crystal  symmetry  case  method  remark  E_form [eV atom⁻¹]
NbWTe4  Cm  -  PET-OMat-S (machine-learned potential)  doubtful: it includes the strain energy of another functional's geometry  -0.25
WMoS4  Cm  isolated sheet, 1L  PBE+D3(BJ)  -  -0.88
BiSbTe3  P2/m  -  LDA  -  -0.17
Ti3TaNi2Al6  P2/m  -  PBE  doubtful: it includes the strain energy of another functional's geometry  -0.42
LiSbS2  C2/c  -  LAK  doubtful: it includes the strain energy of another functional's geometry  -0.73
Cu2In2STe3  C2  -  PBE  -  -0.32
Cd5SSe2Te2  R3m  -  PBE  -  -0.53
NbMoS2Se2  Pm  -  rev-vdW-DF2  -  -0.97